Computed values

Compound; Case; Theory; Wiberg bond index of the Si–N bond to the leaving group; net atomic charge of the silicon centre from intrinsic atomic orbitals [e]; Partial charge on the leaving nitrogen from intrinsic atomic orbital analysis [e]; Wiberg bond index of the newly formed Si–F bond
second intermediate in the aqueous cleavage of the Si-N bond of Si(SiH3)2(NH2)-NHSiH3 (a cluster model of silicon-rich nitride) by HF; "3 further explicit waters, etchant at 1 mol/L, associative path; at this point: adduct"; ωB97M-V/SMD//B3LYP-D4; 0.37; 0.99; -0.96; 0.43